{"compound": "Rh(EtCp)(cod) adsorbed on Rh(111) precovered with 5.7 CO per nm²", "system": "1.57 nm² cell, cod: 1,5-cyclooctadiene", "method": "rev-vdW-DF2", "shortest bond from adsorbate C to surface Rh [Å]": 2.21, "longest C-C bond length within the adsorbate [Å]": 1.54, "longest Rh-C bond length within the adsorbate [Å]": 2.45}